## SiH<sub>3</sub>CH<sub>3</sub> adsorbate on the Si termination of hexagonal MoSi<sub>2</sub>(10-11)
rev-vdW-DF2 results
remark: this method missed its lab check
ΔE<sub>ads</sub> (negative for stable adsorption): -0.33 eV
formation energy relative to CH<sub>4</sub>(g), SiH<sub>4</sub>(g) and H<sub>2</sub>(g): -0.09 eV